Calculated properties

Within PBEsol, Gd₃Pb₇ (Cmmm, #65) (in the Gd₃Sn₇ lattice) is found to have a net magnetic moment of 2.10 μB/atom.

Within SOGGA, TaMo₂PtSe₈ (P2/m, #10) (remark: doubtful: it includes the strain energy of another functional's geometry) is found to have a formation energy of -0.41 eV/atom.

AuSbO₂ (P6₃/mmc, #194) was studied in optB88-vdW (remark: without LO-TO splitting), where its highest zone-center phonon frequency equals 581 cm-1.

chalcopyrite silver selenogallate (shear strain of +2.25% between the [110] and [001] directions) was studied in PBEsol, where its energy relative to the unstrained cell equals 0.898 meV/atom and its shear stress equals 0.518 GPa.

Within BEEF-vdW, LaSc₄Ga₅ (P4/mmm, #123) is found to have a formation energy of -0.57 eV/atom.

Within rVV10, CH₈N₄O₄Se (P-1, #2) (remark: without LO-TO splitting) is found to have a highest zone-center phonon frequency of 3418 cm-1.

BiFe₂F₉ (P321, #150) was studied in HSE06 (remark: not the ground state), where its calculated band gap equals 3.67 eV.

PuRhGa (P-62m, #189) was studied in HSE06 (remark: not the ground state), where its density of states within about 0.2 eV of the Fermi level equals 0.590 states/eV per atom, its spin polarisation near the Fermi level equals 16.41 % and its largest spin moment on one atom equals 4.825 μB.

Within HSE06, CaZnCdSO6 (R3) (remark: doubtful: the cells may differ in a second way, such as a distortion that only some of them made, so their differences needn't come from the stated change) is found to have a calculated band gap of 3.92 eV.

AsGaO2S (P4mm) was studied in MACE-MPA-0 (machine-learned potential), where its lowest optical phonon at the zone centre (negative if imaginary) equals -194.1 cm⁻¹.

Within r2SCAN+rVV10, Mo4Co2CuNi (Pmm2) (remark: doubtful: it includes the strain energy of another functional's geometry) is found to have a formation energy of 0.15 eV/atom.

Within HSE06, HgCu₅ (Amm2, #38) is found to have a calculated band gap of 0.00 eV.